DFT results

Si dangling bond (three O back bonds) near the SiO2/Si(001) interface (model 2), 2.6 Å into the amorphous SiO2 from interface 1, total charge 0, reaction: Si• + H2S → Si-SH + H by r²SCAN + transition-state theory with a kT/h prefactor (remark: one path at one site in one model; the bonds that change differ from those named; the released atom ends up bonded, not free; not checked against measurements) => log10 of the backward rate constant in s⁻¹, including ZPE correction, at 125 °C -1.3, log10 of the backward rate constant in s⁻¹, including ZPE correction, at 400 °C 4.8